Within PBEsol, Ti₂MoP₂ [P4/mbm, #127] is found to have a density of states within about 0.4 eV of the Fermi energy of 0.607 states/eV per atom, a shear modulus (VRH average) of 111.6 GPa, a Young's modulus E in the Hill approximation of 280.5 GPa, a c11 of 342.7 GPa, a c12 of 113.2 GPa and a c13 of 134.7 GPa.
A neutral W-on-Mo antisite (site 1 of 2) in WMo3Se8 [Imm2] (24-atom cell, from the pure elements) was studied in rVV10, where its energy of formation equals 0.41 eV.
Within HISS+SOC, the (010) TiTa₂Mo surface [Immm, #71] (9.2 Å thick film) (remark: doubtful: it includes the strain energy of another functional's geometry) is found to have a specific surface energy of 2.60 J/m².
Within PET-OMat-S (machine-learned potential), Sc₃Rh₂Ag [P4/mmm, #123] is found to have a K_0 of 108 GPa.
Within BLYP, Pd2NiTe4 [C2/m] is found to have a density of states within about 0.2 eV of the Fermi energy of 0.542 states/eV per atom.
In at the Al position (InAl) (6-fold site) in Pt₂Al₃ [P3̄m1, #164] (1 in every 27 substituted) was studied in BEEF-vdW, where its density of states within about 0.4 eV of the Fermi energy equals 0.207 states/eV per atom.
Within HSE06, Hg at the Al position (HgAl) in RuAl₂ [I4/mmm, #139] (1 in every 18 substituted) (remark: doubtful: it includes the strain energy of another functional's geometry) is found to have a substitution energy of 2.73 eV.
the (101) Ti₃MoCo₂ surface [P4/mmm, #123] (8.6 Å thick film) was studied in HSE06, where its work function equals 3.97 eV.
A neutral native C interstitial (Cᵢ) in Si₅C₃ [P3m1, #156] (32-site supercell, μ_Si at the Si-rich limit) was studied in HSE06 (remark: doubtful: it includes the strain energy of another functional's geometry), where its energy of formation equals 1.77 eV.
The (001) surface of SrLa5In6 [Immm] (8.3 Å film) was studied in r2SCAN, where its work function equals 3.32 eV.
Within r2SCAN, the (111) cadmium oxide surface [Pm3̄n, #223] (7.2 Å thick film) is found to have an ionization energy of 6.07 eV.
Within rMS-RPBEl, Co2Pd2Ni5 [C2/m] is found to have a total magnetic moment per atom of 0.88 Bohr magnetons per atom.